1. one Ag atom on free-standing pristine monolayer 1H-WSe2, where it lands: r²SCAN+rVV10 q_Bader(Ag) 0.12 e, Ag magnetic moment (Hirshfeld) 0.55 Bohr magnetons, total magnetization 1 Bohr magnetons, minimum Ag–Se distance 2.88 Å
2. NiSi (space group Pnma, No. 62), Ag diffusion via vacancies, Si sublattice, paired with V_Si, lattice parameters b < a < c: r²SCAN QTAIM charge of Ag in the ground-state configuration -0.05 e, magnetic moment of Ag in the lowest-energy state 0.0 Bohr magnetons, ground-state relaxation volume -1.5 Å3, shortest Ag-Ni distance in the lowest-energy state 2.51 Å, shortest Ag-Si distance in the lowest-energy state 2.62 Å